First-principles data

Calculations on Cr<sub>B</sub> in cubic boron nitride (charge -2, spin 5/2, about Td symmetry, nucleus: B with 4 N at 1.48 to 1.59 Å, 2.58 Å from the atom with the most spin, mean of 12 alike) with r2SCAN on HSE06 geometries (remark: in a test radical the isotropic part was over 25% off the all-electron value) yield a ¹¹B Fermi contact term A<sub>iso</sub> of 2.63 MHz and an axial part b of the boron-11 hyperfine tensor (where A∥ = a + 2b) of 1.07 MHz.